Simulation summary

A complex of the O self-interstitial and C incorporated on the Si sublattice (O(i)–C(Si)) in α-quartz silicon dioxide (charge 0, C1 symmetry, local vibrational mode: the highest of 5, in a phonon gap) was studied in r²SCAN (remark: its lab check passed, but had no case like this), where its harmonic vibrational frequency equals 1035 cm^-1, its harmonic frequency with ¹³C substituted for ¹²C at the defect C atom equals 1015 cm^-1 and its harmonic LVM frequency with the defect's ¹⁶O replaced by ¹⁸O equals 1032 cm^-1.
A complex of a Ga substitutional and a C substitutional (Ga(Si)–C(Si)) in diamond cubic silicon (#227) (charge -1, C3v symmetry, local vibrational mode: the highest of 2, 2-fold degenerate) was studied in PBEsol at r2SCAN's lattice, where its harmonic frequency calculated in the 64-atom host supercell with one k-point equals 643 cm^-1.
Within RPBE, B on N's site next to interstitial H in h-BN (P63/mmc) (at the measured lattice, charge -1, Cs symmetry, local vibrational mode: the only one, mainly a stretch of B-H) is found to have a harmonic vibrational frequency of 2487 cm^-1.
Within PBEsol, the band of the bend of OH bonded to three Zn (the lower in wavenumber of 2 such; one mode per cell) at the reacting site before the step O-H* + MoO2Cl2 → O-MoO2Cl* + HCl on hydroxylated w-ZnO(0001) with a bridging OH density of 5.6 nm⁻² (simulation cell of 1.1 nm²) (remark: such values missed their lab check in r2SCAN+rVV10; the slab has an unscreened polarization field; less sure, as it couples to atoms that were held) is found to have a harmonic frequency of 415 cm^-1.
Within PBEsol, the band of the C-H stretch of CH bonded to C and Si (2 modes per cell) at the reacting site after the step C2H2(g) → C2H2* (at the two atoms of one dimer (bare Si and bare Si)) on otherwise H-covered 3C-SiC(001)-2×1 (simulation cell of 1.5 nm²) (remark: the product may have lower forms) is found to have a harmonic band position averaged over modes with intensities as weights of 3026 cm^-1.
The band of the antisymmetric N-H stretch of weakly hydrogen-bonded NH2 bonded to Si (5 modes per cell) at the reacting site before the step N-H* + Hf(NMe2)4 → N-Hf(NMe2)3* + HNMe2 on β-Si3N4(0001) surface terminated with 6.0 NH2 and 6.0 NH per nm² (simulation cell of 1.5 nm²) was studied in PBEsol (remark: such values missed their lab check in r2SCAN+rVV10), where its harmonic band position averaged over modes with intensities as weights equals 3509 cm^-1.
A complex of Lu incorporated on the Hf sublattice and C incorporated on the O sublattice (Lu(Hf)–C(O)) in monoclinic hafnia (#14) (charge +3, at a 3-fold site of O, C1 symmetry, local vibrational mode: the 2nd highest of 3, an asymmetric O-C-O stretch) was studied in PBEsol at r2SCAN's lattice (remark: its lab check passed, but had no case like this; the structure may be metastable in r2SCAN), where its harmonic vibrational frequency equals 1159 cm^-1.
Within r²SCAN, a vacancy of O next to interstitial H in rutile TiO2 (P42/mnm) (charge +1, C2v symmetry, local vibrational mode: the highest of 2) (remark: the perfect host has unstable modes in r2SCAN; the H fills the vacancy) is found to have a harmonic vibrational frequency of 1170 cm^-1, a harmonic frequency calculated in the 78-atom host supercell with one k-point of 1144 cm^-1 and a harmonic LVM frequency ω after D-for-H substitution at the defect of 877 cm^-1.
Within ωB97X-D3(BJ), gaseous SbFCl⁺ (singlet, cation of: chlorofluoroantimony) is found to have a harmonic frequency ω_1 (of 3 modes, lowest first) of 196 cm^-1, a harmonic frequency ω_2 (of 3 modes, lowest first) of 469 cm^-1 and a harmonic frequency ω_3 (of 3 modes, lowest first) of 722 cm^-1.
The band of the antisymmetric Ge-H stretch of GeH3 bonded to Ge (2 modes per cell) at the reacting site before the step GeH3* → GeH* + H2(g) (at the two atoms of one dimer (Ge-GeH3 and Ge-H)) on otherwise H-passivated Ge(001)-(2×1) surface (simulation cell of 2.6 nm²) was studied in r2SCAN+rVV10, where its harmonic band position averaged over modes with intensities as weights equals 2141 cm^-1, its anharmonic wavenumber ν̃_anh (Morse approximation) equals 2063 cm^-1 and its harmonic freq. (deuterated, H → D) equals 1527 cm^-1.
Within PBEsol at r2SCAN's lattice, a vacancy of Al next to interstitial H in wurtzite AlN (P63mc) (charge 0, Cs symmetry, local vibrational mode: the 3rd highest of 3, a bend or wag of H across its bond to N) (remark: the ground state's spin is unsure) is found to have a harmonic vibrational frequency of 919 cm^-1.
C on Al's site next to interstitial O in alpha-Al2O3 (R-3c) (charge -1, C1 symmetry, local vibrational mode: the 3rd highest of 3) was studied in PBEsol at r2SCAN's lattice (remark: its lab check passed, but had no case like this), where its harmonic vibrational frequency equals 921 cm^-1.